K4Ni3Si12P8 in Pm-3n
functional: DFT-r2SCAN
E_f: -0.18 eV/atom

Ti2TaS6 in P-31m
functional: DFT-r2SCAN
mass per unit volume: 4.27 g/cc
energy above the lowest-energy combination of other phases: -4 meV per atom
E_coh: 5.30 eV/atom
D(EF): 0.42 per eV per atom

Mn2NTe in P4/nmm, double counting: following, bands: r2scan, kelvin: 600, wavelength: 5000
functional: r2SCAN+DMFT at 600 K with no U on the anions, paramagnetic, from the conductivity under 0.5 eV
DMFT plasma frequency from the optical conductivity below 0.5 eV: 2.16 eV

cristobalite-like boron phosphate
functional: DFT-r2SCAN
E_f: -2.45 eV/atom

GaTi3Ge3TaO16 in Cmmm, temperature: 300
functional: DFT-HSE06
isotropic average of κl at 300 K in the absence of isotopic disorder (HSE06 Boltzmann transport calculation): 8.44 W m-1 K-1
fraction of the scattering of heat-carrying phonons arising from four-phonon (4ph) processes in an HSE06 Boltzmann transport calculation at 300 K: 8.0 %
phonon MFP at 50% of cumulative κL at 300 K from the HSE06 Boltzmann transport equation: 30.5 nm

CaZn in Pm-3m
functional: DFT-PBEsol
modulus of rigidity: 24 GPa
elastic modulus: 59 GPa

LiSm3SiTe3S4 in P6_3
functional: DFT-r2SCAN
average volume per atom: 24.8 Å³/atom

Li4Ta3NbO12 in R3
functional: DFT-r2SCAN
phonon thermal conductivity κph in the direction where it is highest, from the Boltzmann equation with r2SCAN at 300 K: 5.20 W m-1 K-1

ordered Sn0.5Ge0.5O2 in Cmmm
functional: DD-r2SCANH with spin-orbit coupling
calculated bandgap energy: 4.10 eV

Co4Sn3Sb6S3 in R-3
functional: DFT-r2SCAN
E_f: -0.22 eV/atom

GaN (gallium nitride) in P4_2/mnm
functional: DFT-r2SCAN
mass per unit volume: 5.82 g/cc
energy above the lowest-energy combination of other phases: 56 meV per atom
E_coh: 4.38 eV/atom
expt.: GaN (hexagonal, P63mc): density = 6.07 g/cm³; GaN (wurtzite, P63mc): cohesive energy = 4.48 eV per atom

ZnSn2O5 in Pmn2_1
functional: DFT-HSE06
calculated bandgap energy: 3.00 eV

Li2W4O8I3Br7 in P-1
functional: G0W0 with spin-orbit coupling
calculated bandgap energy: 1.47 eV

Hf5Si3B in P6_3/mcm, (11-20) surface plane
functional: DFT-PBEsol
γ_surf: 2.29 J/m2

In5S5Br in Pmn2_1
functional: DD-r2SCANH with spin-orbit coupling
calculated bandgap energy: 1.88 eV

BiAs in Pnma
functional: DFT-r2SCAN
E_f: 0.01 eV/atom

Y3NbO7 in C2221
functional: HSE06 with independent particles, at long wavelengths
long-wavelength birefringence in the independent-particle approximation with HSE06 bands: 0.058
n(0) (HSE06, IPA): 1.98

Cu5AgAl6Si11P20Se4 in P1
functional: DFT-HSE06
calculated smallest direct band-gap energy Eg,dir: 2.11 eV
calculated band-gap energy (incl. SOC): 1.99 eV
mass per unit volume: 3.35 g/cc
energy above the lowest-energy combination of other phases: 25 meV per atom

MgZn2-type ZrRu2
functional: G0W0@r2SCAN
excited-electron lifetime at 2 eV from one-shot GW: 5.1 fs
electron λ_inel (2 eV, G₀W₀): 1.1 nm
electron λ_inel (5 eV, G₀W₀): 0.6 nm
τh at 2 eV (G₀W₀): 4.7 fs
G0W0 hole inelastic mean free path at 2 eV: 1.7 nm

NaGaSb4 in Pnma
functional: DFT-HSE06
calculated bandgap energy: 0.53 eV

SrGe2O5 in Pnma
functional: HSE06, with r2SCAN's spin-orbit correction
calculated bandgap of the photodiode absorber: 4.56 eV

MgZnBe4N4 in P-3m1
functional: DFT-r2SCAN
mass per unit volume: 3.96 g/cc
energy above the lowest-energy combination of other phases: 45 meV per atom
E_coh: 4.73 eV/atom

GeSi2O6 in P2_12_12_1
functional: G0W0@r2SCAN (with r2SCAN's spin-orbit coupling added)
calculated smallest direct gap from G0W0 with spin-orbit coupling: 8.32 eV
lowest direct bandgap relative to the fundamental bandgap (one-shot GW with spin-orbit interaction): 0.00 eV

MoB3As5 in P6_3mc
functional: DFT-r2SCAN
E_f: -0.11 eV/atom